Computed values

gas-phase ion-pair formation e⁻ + AlPhCl → AlCl⁻ + Ph⁺ + e⁻
functional: CCSD(T)//ωB97X-D3(BJ)
remark: not checked against measurements
thermochemical threshold energy at 0 K: 9.99 eV

hafnon (HfSiO4), Cu_Hf center, in its lowest form at each charge
functional: HSE06
remark: the supercell may bias an open shell's anisotropy; not checked against measurements
lowest principal value of the elastic dipole (positive if it expands the crystal) (charge -1, Fermi level at the valence band top): -5.7 eV
middle principal value of the elastic dipole (positive if it expands the crystal) (charge -1, Fermi level at the valence band top): -3.2 eV
highest principal value of the elastic dipole (positive if it expands the crystal) (charge -1, Fermi level at the valence band top): 5.2 eV